{"compound": "pristine α-Al2O3(0001)", "system": "surface Al atom (bonded to 3 O, and to N of the adsorbate; 0.4 Å above the adsorbate-free surface's top heavy atom) beside intact adsorbed SiH3(NiPr2), adsorbate coverage of 0.73 per nm²", "method": "r²SCAN+rVV10", "remark": "at best metastable, as a reacted form is lower", "d_min(Al–O) [angstrom]": 1.72, "longest Al-O bond distance [angstrom]": 1.73, "Al(surface)-N(adsorbate) bond distance [angstrom]": 2.04}